Calculated properties

[r2SCAN+rVV10] a single Al adatom on Al(111) with Ga in a quarter of its top layer (remark: the added element's arrangement is assumed): adatom–Ga bond length (shortest) at the most stable site = 2.54 Å, adatom height at the lowest-energy site, relative to the outermost atom of the clean surface = 1.81 Å, abs(μ_spin) on the adatom (Hirshfeld, lowest site) = 0.00 Bohr magnetons
[r2SCAN+rVV10] single N adatom on clean GaAs(110): shortest distance to an Ga atom at the transition state of the lowest-barrier hop = 1.83 Å, elevation above the unadsorbed surface's outermost atom at the activated state of the easiest hop = 0.37 Å, Bader charge in the transition state (TS) of the easiest hop = -1.27 e, magnitude of the Hirshfeld atomic spin population N↑ − N↓ of the adatom at the easiest hop's saddle point = 0.09 Bohr magnetons